With DFT (r2SCAN), we obtain for cubic Ba2ScAuS6 (space group No. 225) a density of 4.913 g/cm³, a mean distance to the nearest neighbour of 2.642 Å, a lattice constant a of 9.859 Å and a mean distance from the S site to its 2 nearest neighbours of 2.465 Å.

With DFT (PBEsol), we obtain for RuPtRhAl (space group F-43m) a density of 12.58 g/cm³, a mean distance to the nearest neighbour of 2.634 Å, a lattice constant a of 6.082 Å and a mean distance from the Rh site to its 8 nearest neighbours of 2.634 Å.

Calculations on RbCd4Bi3 (space group P4/mmm) with DFT (r2SCAN) yield a density of 7.251 g/cm³ and a mean distance to the nearest neighbour of 3.111 Å.

With hybrid DFT (HSE06), we obtain for Cs3NbO4 (space group Imm2) a density of 4.281 g/cm³, a mean distance to the nearest neighbour of 2.212 Å, a lattice constant a of 6.656 Å, a lattice constant b of 9.162 Å, a lattice constant c of 7.068 Å and a mean distance from the Nb site to its 4 nearest neighbours of 1.844 Å.

Calculations on rhombohedral Mg4Li3Ge (space group No. 166) with DFT (r2SCAN) yield a density of 2.104 g/cm³, a mean distance to the nearest neighbour of 2.879 Å, a lattice constant a of 4.691 Å, a lattice constant c of 23.69 Å and a mean distance from the Li site to its first shell of neighbours of 3.048 Å.

With DFT (r2SCAN), we obtain for hexagonal LiO (space group No. 194) (initial structure: wurtzite) a density of 2.043 g/cm³, a mean distance to the nearest neighbour of 1.919 Å, a lattice constant a of 3.324 Å, a lattice constant c of 3.896 Å and a shortest distance from Li to another atom of 1.919 Å. In the lab, LiO (hexagonal, P63/mmc) shows a density of 2.31 g/cm³ (298 K).

Calculations on tetragonal WMo2Ni (space group No. 123) with DFT (PBEsol) yield a density of 12.75 g/cm³, a mean distance to the nearest neighbour of 2.688 Å, a lattice constant a of 3.802 Å, a lattice constant c of 3.914 Å and a mean distance from the Mo site to its 12 nearest neighbours of 2.715 Å.

With DFT (r2SCAN), we obtain for orthorhombic CoSi2 (space group No. 58) a density of 4.857 g/cm³, a mean distance to the nearest neighbour of 2.273 Å, a lattice constant a of 5.394 Å, a lattice constant b of 5.602 Å, a lattice constant c of 2.605 Å and a shortest distance from Co to another atom of 2.273 Å. In experiments on CoSi2 (fluorite, Fm-3m), the density is 4.94 g/cm³ (pycnometry).

Calculations on Na2SrCdSb2 (space group P-4m2) with hybrid DFT (HSE06) yield a density of 4.138 g/cm³, a mean distance to the nearest neighbour of 3.131 Å, a lattice constant a of 4.963 Å, a lattice constant c of 7.975 Å and a mean distance from the Na site to its 9 nearest neighbours of 3.683 Å.

With DFT (PBEsol), we obtain for cubic Rb2LiScH6 (space group No. 225) a density of 2.598 g/cm³, a mean distance to the nearest neighbour of 2.217 Å, a lattice constant a of 8.364 Å and a mean distance from the Sc site to its 4 nearest neighbours of 2.011 Å.

With DFT (r2SCAN), we obtain for Ca3TaTi2O9 (space group P-3m1) a density of 5.003 g/cm³, a mean distance to the nearest neighbour of 2.097 Å, a lattice constant a of 5.522 Å, a lattice constant c of 6.799 Å and a mean distance from the Ca site to its 12 nearest neighbours of 2.768 Å.

With DFT (r2SCAN), we obtain for cubic Ti4B3C (space group No. 221) a density of 4.362 g/cm³, a mean distance to the nearest neighbour of 2.239 Å, a lattice constant a of 4.478 Å and a mean distance from the Ti site to its 6 nearest neighbours of 2.239 Å.

With hybrid DFT (HSE06), we obtain for MgSO (space group Imm2) a density of 2.745 g/cm³, a mean distance to the nearest neighbour of 1.791 Å, a lattice constant a of 3.704 Å, a lattice constant b of 5.482 Å, a lattice constant c of 4.311 Å and a mean distance from the Mg site to its 2 nearest neighbours of 2.031 Å.

Calculations on cubic KNbS3 (space group No. 221) with DFT (r2SCAN) yield a density of 3.312 g/cm³, a mean distance to the nearest neighbour of 2.628 Å, a lattice constant a of 4.855 Å and a mean distance from the S site to its 2 nearest neighbours of 2.427 Å.

Calculations on tetragonal PdIn2Br4Cl2 (space group No. 139) with DFT (PBEsol) yield a density of 5.038 g/cm³, a mean distance to the nearest neighbour of 2.638 Å, a lattice constant a of 7.056 Å, a lattice constant c of 9.620 Å and a mean distance from the In site to its 12 nearest neighbours of 3.487 Å.

Calculations on Nb6Ga2C (space group I4/mmm) with DFT (PBEsol) yield a density of 8.227 g/cm³, a mean distance to the nearest neighbour of 2.292 Å, a lattice constant a of 6.226 Å, a lattice constant c of 7.383 Å and a mean distance from the Nb site to its first shell of neighbours of 2.133 Å.

With DFT (PBEsol), we obtain for SnFe3 (space group Pm-3m) a density of 9.076 g/cm³, a mean distance to the nearest neighbour of 2.646 Å, a lattice constant a of 3.741 Å and a mean distance from the Fe site to its 12 nearest neighbours of 2.646 Å.

Calculations on tetragonal ordered In0.5Al0.5Se (space group No. 123) with DFT (r2SCAN) yield a density of 5.425 g/cm³, a mean distance to the nearest neighbour of 2.838 Å, a lattice constant a of 4.014 Å, a lattice constant c of 5.696 Å and a mean distance from the Al site to its 6 nearest neighbours of 2.841 Å.

Calculations on tetragonal TiNbPb2As2 (space group No. 99) with DFT (r2SCAN) yield a density of 9.097 g/cm³, a mean distance to the nearest neighbour of 2.691 Å, a lattice constant a of 3.957 Å, a lattice constant c of 8.220 Å and a mean distance from the Pb site to its 8 nearest neighbours of 2.953 Å.

Calculations on rhombohedral MgAlInHfO6 (space group No. 146) with hybrid DFT (HSE06) yield a density of 6.682 g/cm³, a mean distance to the nearest neighbour of 1.979 Å, a lattice constant a of 5.188 Å, a lattice constant c of 14.09 Å and a mean distance from the Hf site to its 6 nearest neighbours of 2.075 Å.

Calculations on InAlSb2 (space group Cm) with DFT (PBEsol) yield a density of 6.441 g/cm³, a mean distance to the nearest neighbour of 2.840 Å, a lattice constant a of 6.411 Å, a lattice constant b of 5.596 Å, a lattice constant c of 6.319 Å and a β of the conventional cell of 118.8 °.

With DFT (r2SCAN), we obtain for monoclinic CdGa4Se7 (space group No. 15) a density of 4.908 g/cm³, a mean distance to the nearest neighbour of 2.420 Å, a lattice constant a of 16.59 Å, a lattice constant b of 11.27 Å, a lattice constant c of 6.980 Å and a β of the conventional cell of 101.7 °.

With DFT (r2SCAN), we obtain for monoclinic HfTiMo2Si8 (space group No. 3) a density of 6.275 g/cm³, a mean distance to the nearest neighbour of 2.526 Å, a lattice constant a of 4.730 Å, a lattice constant b of 8.368 Å, a lattice constant c of 4.900 Å and a β of the conventional cell of 118.7 °.

With DFT (PBEsol), we obtain for tetragonal Co2NiGe3 (space group No. 123) a density of 8.998 g/cm³, a mean distance to the nearest neighbour of 2.502 Å, a lattice constant a of 2.881 Å, a lattice constant c of 8.771 Å and a mean distance from the Ge site to its 8 nearest neighbours of 2.507 Å.

With HSE06+D3, we obtain for triclinic C16H4Br4N4 (space group No. 2) a density of 2.385 g/cm³, a mean distance to the nearest neighbour of 1.338 Å, a lattice constant a of 6.039 Å, a lattice constant b of 6.091 Å, a lattice constant c of 11.35 Å and a mean distance from the Br site to its first shell of neighbours of 1.872 Å.

Calculations on cubic Hf2Zr6ON (space group No. 225) (+0.5% [110] uniaxial strain) with DFT (r2SCAN) yield a density of 8.260 g/cm³, a mean distance to the nearest neighbour of 2.451 Å, a shortest distance from N to its first shell of neighbours of 2.253 Å, a longest distance from N to its first shell of neighbours of 2.262 Å and a mean transverse strain of -0.128 %.

With r2SCAN+rVV10, we obtain for trigonal Ga5B3N7As (space group No. 156) a density of 5.443 g/cm³, a mean distance to the nearest neighbour of 1.760 Å, a lattice constant a of 2.913 Å, a lattice constant c of 23.01 Å and a mean distance from the B site to its 4 nearest neighbours of 1.701 Å.

With hybrid DFT (HSE06), we obtain for trigonal Mg2HgCdSe4 (space group No. 157) a density of 5.063 g/cm³, a mean distance to the nearest neighbour of 2.604 Å, a lattice constant a of 7.435 Å and a lattice constant c of 13.93 Å.

Calculations on Tl3MnCl5 (space group I4/mcm) with DFT (r2SCAN) yield a density of 5.413 g/cm³, a mean distance to the nearest neighbour of 2.732 Å, a lattice constant a of 8.331 Å, a lattice constant c of 14.94 Å and a mean distance from the Tl site to its first shell of neighbours of 3.394 Å.

Calculations on inverse Heusler Fe2CoSi ((001) plane strained biaxially by +1%) with DFT (PBEsol) yield a density of 7.739 g/cm³, a mean distance to the nearest neighbour of 2.402 Å, a shortest distance from Co to its first shell of neighbours of 2.402 Å, a longest distance from Co to its first shell of neighbours of 2.402 Å and a strain normal to the (001) plane of -1.264 %.

With DFT (r2SCAN), we obtain for Sc3RhNi2Ge3 (space group Amm2) a density of 6.721 g/cm³, a mean distance to the nearest neighbour of 2.563 Å, a lattice constant a of 3.900 Å, a lattice constant b of 11.09 Å, a lattice constant c of 6.548 Å and a mean distance from the Ni site to its 12 nearest neighbours of 2.793 Å.

Calculations on tetragonal MgZrNi2 (space group No. 123) (P4/mmm-ordered, unlike-pair fraction 33%) with DFT (r2SCAN) yield a density of 6.255 g/cm³ and a mean distance to the nearest neighbour of 2.698 Å.